Computed values

When polar Pca2₁ Hf$_{0.5}$Zr$_{0.5}$O$_2$ containing Y on 6.25% of cation sites together with compensating O-site vacancies on 1.56% of O sites ((001) film with ε$_{xx}$ = ε$_{yy}$ = +1% in the film plane, one Hf$_{15}$Zr$_{15}$Y$_2$O$_{63}$ SQS supercell, homogeneous reversal via space group Pbcm, O atoms traversing the cation planes) is calculated with HSE06 on r2SCAN+rVV10 geometries, the theoretical E$_{gap}$ (at the transition state) is 4.82 eV.
We ran a collision-limit estimate on ωB97M(2)//PBE0-D3(BJ) on the gas-phase reaction HfI3 → HfI2 + I (remark: not checked against measurements) and found that its upper bound on log10(k∞/s⁻¹) at 200 °C is -23.7, its upper bound on log10(k∞/s⁻¹) at 300 °C is -16.9 and its upper bound on log10(k∞/s⁻¹) at 400 °C is -12.1.
We ran r2SCAN-D4//PBE0-D3(BJ) on the gas-phase reaction PH2Cl → PH2 + Cl and found that its bond dissociation enthalpy (BDE) at 298 K is 320.0 kJ mol⁻¹.
When the bcc Mo(110) / 4 atomic planes of bcc W(110) / bcc Mo(110) junction (listed from the bottom up, strained by up to 0.4%, close-packed rows parallel) is calculated with PBEsol + Landauer transport (remark: the same calculation in r2SCAN missed its lab check on sharp joins of pure metals; an idealized interface), the specific resistance (resistance × area) is 0.306 fΩ m², the average probability of electron reflection is 26.8 % and the areal Landauer conductance is 0.8738 ×10¹⁵ S/m².
We ran r²SCAN on a complex of C replacing O and an interstitial H atom in monoclinic Ga$_2$O$_3$ (charge +3, at a 3-fold site of O, C1 but nearly Cs symmetry, local vibrational mode: the 3rd highest of 5, a bend or wag of H across its bond to C) and found that its harmonic vibrational wavenumber is 1351 cm⁻¹, its harmonic vibrational frequency of the deuterated defect (H → D) is 991 cm⁻¹ and its harmonic frequency with ¹³C substituted for ¹²C at the defect C atom is 1350 cm⁻¹.
We ran B2GP-PLYP-D3(BJ)//ωB97X-D3(BJ) on gaseous Rh(acac)(C2H4) (name: (acetylacetonato)(ethylene)rhodium) (remark: not checked against measurements) and found that its vertical IP is 7.31 eV, its IE_ad is 7.16 eV, its electron affinity (vertical) is 0.69 eV, its adiabatic electron affinity (AEA) is 0.96 eV and its anion vertical detachment energy is 1.83 eV.
We ran DD-r2SCAN + one-dimensional multiphonon theory with HSE06 coupling on B on Si's site next to a vacancy of Si in 4H-SiC (P63mc) (on the hexagonal site of Si and the hexagonal site of Si, net spin 3 μB at charge -2 and 2 μB at charge -3, in a metastable form at charge -3) (remark: the spin is unsure; the pair isn't bound at some charges; from an extrapolated curve; such values missed their lab check badly, and real capture can be far faster) and found that its σ$_n$(T = 300 K) for direct multiphonon capture of an electron at a defect of charge -2 is 9.2e-20 cm².
We ran transition-state theory on r2SCAN+rVV10 on the reaction N-H* + MoF6 → N-MoF5* + HF on amorphous Si$_3$N$_4$ surface with 4.3 NH$_2$ nm⁻² and 4.3 NH nm⁻² (1.16 nm² periodic slab, gas held at 10 Pa) (remark: this method missed its lab check on sticking probabilities; a lower path may exist; its edge-sharing tetrahedra may be unusually reactive; one patch of a glass that a learned potential made; the slab has a lower form) and found that its log10 of the site-normalized net reaction rate in s⁻¹ at 150 °C, with competing channels neglected is 4.2, its log10 of the site-normalized net reaction rate in s⁻¹ at 250 °C, with competing channels neglected is 4.0, its log10 of the site-normalized net reaction rate in s⁻¹ at 350 °C, with competing channels neglected is 3.4 and its log10 of the site-normalized net reaction rate in s⁻¹ at 450 °C, with competing channels neglected is 2.8.
We ran rev-vdW-DF2 on the decomposition of chemisorbed or physisorbed BBB to surface-bound B2 and B on Al/Ni-terminated NiAl(110) (remark: not checked against measurements; the surface itself rearranges) and found that its ΔE$_r$ (each adsorbed species calculated separately) is 0.08 eV.
We ran transition-state theory with Eckart tunneling on ωB97M-V//ωB97X-D3(BJ) on the gas-phase abstraction pathway from WOF$_4$ + CH$_3$ to WOF$_3$ + CH$_3$F (remark: not checked against measurements; strong spin-orbit coupling is left out) and found that its base-10 logarithm of the limiting high-pressure rate constant k$_∞$ in cm³ molecule⁻¹ s⁻¹ at 100 °C is -25.5, its base-10 logarithm of the limiting high-pressure rate constant k$_∞$ in cm³ molecule⁻¹ s⁻¹ at 200 °C is -22.8, its base-10 logarithm of the limiting high-pressure rate constant k$_∞$ in cm³ molecule⁻¹ s⁻¹ at 300 °C is -20.9 and its base-10 logarithm of the limiting high-pressure rate constant k$_∞$ in cm³ molecule⁻¹ s⁻¹ at 400 °C is -19.6.
We ran harmonic transition-state theory on rev-vdW-DF2 on the reaction Al(CH3CH(CH2)CH3)3* + TiCpCl3* → Al(CH3CH(CH2)CH3)3Cl* + TiCpCl2* on Al-terminated γ-TiAl(110) (remark: this method missed its lab check on barriers; the program warned about an electronic state; only an estimate, as no saddle converged) and found that its log10 of the reverse reaction rate per site in s⁻¹ at unit coverages and 300 °C is -0.5.
When the Sr + Zr system (two neutral atoms in free space) (lowest potential curve found, separated-atom asymptote set to zero) is calculated with scalar-relativistic ωB97M-V (remark: not checked against measurements), the pair interaction energy at an interatomic distance of 0.3 Å is 9487.0 eV, the pair interaction energy at an interatomic distance of 0.35 Å is 6329.6 eV, the pair interaction energy at an interatomic distance of 0.4 Å is 4444.8 eV, the pair interaction energy at an interatomic distance of 0.45 Å is 3244.8 eV, the pair interaction energy at an interatomic distance of 0.5 Å is 2321.9 eV and the pair interaction energy at an interatomic distance of 0.6 Å is 1264.4 eV.
When Ce on Zn's site in ZnInGaO4 (R3m) (with the pure elements as reservoirs) is calculated with HSE (remark: a hybrid suits this metal reservoir poorly; not checked against measurements), the ΔH$_f$ (E$_F$ = E$_{VBM}$ + E$_g$/2) is -5.87 eV, the stable charge state q at midgap E$_F$ is 2 e, the charge-state +2 formation energy (E$_F$ at the VB maximum) is -8.91 eV and the charge-state +1 formation energy (E$_F$ at the VB maximum) is -6.70 eV.
We ran r2SCAN+rVV10 on a shorted capacitor of polar (Pca21) Hf0.5Zr0.5O2 (001) between NiO2-ended LaNiO3(001) electrodes (8 cation planes thick, ordered alloy, cubic perovskite LaNiO3 strained to fit the film, abrupt single-domain model, polarization counted from cubic fluorite, at the interface that the polarization points toward) (remark: not checked against measurements; the electrode is strained by up to 6.2%; an electrode reconstructed) and found that its area-normalised count of contacts from film zirconium to electrode nickel is 11.4 per nm², its shortest Zr(film)–Ni(electrode) distance is 2.90 Å, its mean separation of film Zr and electrode Ni atoms in contact across the interface is 3.09 Å, its area-normalised count of contacts from film hafnium to electrode lanthanum is 3.8 per nm², its shortest Hf(film)–La(electrode) distance is 4.09 Å and its mean separation of film Hf and electrode La atoms in contact across the interface is 4.09 Å.
We ran RPBE on r2SCAN+rVV10 geometries on a single Cu adatom on suspended graphene with a tetravacancy made by removing one C atom and its three neighbours, each of its 6 edge atoms terminated by one H (remark: the same calculation in r2SCAN+rVV10 missed its lab check) and found that its E$_b$ at the lowest-energy site, relative to the free atom (positive = bound) is 0.89 eV, its energy at the penetration transition state, referenced to the free atom is 0.08 eV, its relative energy of the deepest site (zero: adatom on pristine sheet) is -0.99 eV and its energy relative to an adatom on the pristine sheet at the transition state for passing through is -0.02 eV.
When a Zn atom (neighbours O at 1.89, 1.94, 2.07 and 2.14 Å; nearest metal Ga at 2.76 Å; 2.69 Å from the defect) at an O vacancy holding two H (charge +1; as two H on metals; the missing O was bonded to 3 Ga and 1 Zn; nearest metals Ga at 1.8 Å, Ga at 2.0 Å, Ga at 2.4 Å, Zn at 2.5 Å and Ga at 3.5 Å) in amorphous multicomponent oxide with In, Ga and Zn cations in a mole ratio of 1:4:1 is calculated with LAK on r2SCAN geometries (remark: a learned potential made the glass; the structure isn't a minimum in HSE06; this form is never the stable one in HSE06), the site-projected s spin magnetisation (PAW sphere) is -0.002 electrons, the atomic p spin population (PAW sphere) is -0.002 electrons and the local d spin magnetization in the PAW sphere is 0.000 electrons.
We ran LAK on r2SCAN geometries on an O atom (bonded to 3 In and 1 Zn; 1.70 Å from the defect) at an O vacancy (charge +2; the missing O was bonded to 2 In and 2 Zn; nearest metals In at 2.2 Å, In at 2.3 Å, Zn at 2.4 Å, Zn at 2.8 Å and Zn at 3.0 Å) in amorphous multicomponent oxide with In, Ga and Zn cations in a mole ratio of 3:1:1 (remark: such values missed their lab check; a learned potential made the glass) and found that its oxygen-17 quadrupolar coupling C_Q is 2.48 MHz.
When o-Hf$_{0.5}$Zr$_{0.5}$O$_2$ (Pca2₁, polar) ((111) film, -2% biaxial strain, Hf$_{16}$Zr$_{16}$O$_{64}$ SQS cell, single domain, axis 1 = long axis, axis 3 ∥ P (fluorite reference)) is calculated with GGA-PBEsol (remark: not checked against measurements), the e33 piezoelectric coefficient is -1.85 C/m2, the e31 piezoelectric coefficient is -1.18 C/m2, the e32 piezoelectric coefficient is -1.68 C/m2, the e15 piezoelectric coefficient is -0.16 C/m2 and the e24 piezoelectric coefficient is 0.77 C/m2.
We ran r2SCAN+rVV10//rev-vdW-DF2 on the reaction acac* → CH3CCHC(CH3)O* + O* on Al/Ir-terminated IrAl(110) (acac: acetylacetonate) (remark: the same calculation in rev-vdW-DF2 missed its lab check) and found that its forward barrier E$_a$,fwd, referenced to the adsorbed reactant is 0.38 eV.
We ran r2SCAN+rVV10 on an O atom (bonded to C and Hf; one of 2 alike) of intact adsorbed Hf(OMe)4 on Ru(0001), with a quarter layer of O in hcp hollows (2×2) (coverage 0.99 per nm²) and found that its d(O–C) is 1.41 Å, its d(O–Hf) is 1.92 Å and its height h above the top non-H atom of the adsorbate-free slab is 3.0 Å.
When MoO2Cl2 adsorbed on a full inhibitor layer of ethanol (bound by EtOH → C2H5O* + ½ H2; 5.9 per nm²) on clean Mo(110) surface (slab cell with a surface area of 1.54 nm²) is calculated with transition-state theory on optB88-vdW//r2SCAN+rVV10 (remark: not checked against measurements; it binds more strongly between the inhibitors; the adsorbed precursor is ionized, so this holds only at about one per cell; with estimated vibrations), the Arrhenius activation energy for molecular desorption (400 °C) is 1.09 eV, the base-10 logarithm of the rate constant for desorption of the intact molecule in s⁻¹ at 250 °C is 5.9, the base-10 logarithm of the rate constant for desorption of the intact molecule in s⁻¹ at 400 °C is 8.3 and the base-10 logarithm of the rate constant for desorption of the intact molecule in s⁻¹ at 550 °C is 9.7.
We ran LAK on r2SCAN geometries on an In atom (bonded to 6 O; 3.35 Å from the defect) at interstitial H (charge +1; as a hydroxyl; nearest metals Zn at 2.4 Å, In at 2.6 Å, Ga at 2.6 Å, In at 2.8 Å and In at 3.1 Å) in amorphous In-Ga-Zn oxide (In:Ga:Zn = 5:1:3) (remark: such values missed their lab check, which had only other elements; a learned potential made the glass) and found that its ¹¹⁵In quadrupole coupling C_Q (eQV_zz/h) is -177 MHz.
We ran HSE06-D3//r2SCAN+rVV10 on atomic O adsorbed on α-cristobalite SiO2(101) with 4.9 NH2 per nm² (at an adsorbate coverage of 0.61 per square nanometre) (remark: not checked against measurements; the surface is metastable, as it has a lower form; at best metastable, as a reacted form is lower in r2SCAN+rVV10) and found that its energy of adsorption, negative when adsorption is favorable is -1.94 eV and its E(adsorbate/surface) − E(surface) − ½E(O$_2$) is 0.77 eV.
We ran r2SCAN+rVV10 on diffusion of the Al self-interstitial along the coincidence interface of NiAl(110) with two sheets of graphene (commensurate 9:20 surface cells, θ = 30°, ε(graphene) = 0.8%, -1.2%) (remark: the same calculation in r2SCAN missed its lab check; an idealized interface; the defect's lowest form includes an antisite, and might come apart) and found that its lowest activation energy for migration along the boundary minus that in the bulk is 0.34 eV and its migration barrier in the easiest direction minus the bulk's, plus the segregation energy is -4.47 eV.
When In-substituted IrSi(011) (Si-terminated, one Si → In, site depth 2.7 Å) (cell edges b₀ < a₀ < c₀) is calculated with rev-vdW-DF2, the In height above the topmost atoms of the clean surface is -2.45 Å, the off-centre displacement of the indium atom is 0.23 Å, the shortest In–Ir distance is 2.61 Å, the shortest In–Si distance is 2.92 Å, the Bader charge on In is 0.80 e and the maximum host-atom displacement is 0.49 Å.
When the reaction O-H* + MoOF4 → O-MoF4(OH)* on Cu$_2$O(100) with 5.6×10¹⁴ cm⁻² bridging OH (copper native oxide model) (slab cell with a surface area of 1.43 nm²) is calculated with r2SCAN+rVV10 (remark: not checked against measurements), the reaction energy from the separated reactants to the adsorbed products, with the surface annealed is -1.41 eV.
When the gas-phase dissociation GeH2(vinyl) → GeH(vinyl) + H is calculated with PBE0-D3(BJ)//ωB97X-D3(BJ) (remark: not checked against measurements), the D_0 is 2.33 eV.
When wurtzite Al0.67Sc0.33N with Zn on 4.17% of the cation sites and Si on 4.17% of the cation sites (stress-free, one quasi-random Al28Sc16Si2Zn2N48 cell) is calculated with HSE (remark: the same calculation in r2SCAN+rVV10 missed its lab check), the optical dielectric constant normal to the c-axis is 4.79 and the optical dielectric constant along the c-axis is 5.02.
We ran scalar-relativistic PBE0 on the Na + Tc system (two neutral atoms in free space) (lowest state found, impact parameter b = 0, vs. E$_{cm}$) (remark: not checked against measurements) and found that its r$_{min}$(E = 1000 eV) is 0.4905 Å and its r$_{min}$(E = 3000 eV) is 0.3219 Å.
When a Si atom (in C4H12NSi; bonded to 2 H and N, and to O of the surface) of the adsorbed product of the step O-H* + SiH2(NEt2)2 → O-SiH2(NEt2)* + HNEt2 on monoclinic ZrO$_2$(-111) hydroxylated to 4.5 bridged OH groups/nm² (surface concentration Γ = 0.75 nm⁻²) is calculated with r2SCAN ΔSCF on r2SCAN+rVV10 geometries (remark: its lab check passed, but had no case like this; the product may have lower forms), the Si 2p3/2 BE (vs. E$_{vac}$ of the adsorbate-free surface, one-point calibration to experiment) is 106.11 eV.
When the band of the Ga-O stretch of OH2 bonded to Ga (mixed with the torsion of OH bonded to Ga; 3 modes per cell) on GaN(0001), with OH on three in four of the top Ga atoms and H2O on the rest (1.0 nm² cell) is calculated with GGA-PBEsol (remark: not checked against measurements; the slab has an unscreened polarization field; rough, from few k-points), the in-plane IR intensity per cell (x + y) is 74 km/mol.
When a lone W atom on free-standing graphene with a V3 trivacancy is calculated with RPBE on r2SCAN+rVV10 geometries (remark: the same calculation in r2SCAN+rVV10 missed its lab check), the E$_b$ at the lowest-energy site, relative to the free atom (positive = bound) is 8.58 eV and the relative energy of the deepest site (zero: adatom on pristine sheet) is -8.53 eV.